Calculated properties

low-density a-InGaZnO4 model with ρ = 5.53 g·cm⁻³, 11 O atoms (those within 4 Å of the defect) at an O vacancy (charge +2; the missing O was bonded to 2 Ga and 1 Zn; nearest metals Ga at 1.8 Å, Zn at 2.0 Å, Ga at 2.1 Å, Ga at 3.3 Å and Ga at 3.7 Å); r²SCAN (remark: not checked against measurements; a learned potential made the glass; without the cell's charged background, about 0.2 eV higher per unit of positive charge); mean initial-state O 1s binding-energy shift (relative to the same atoms without the defect): 0.31 eV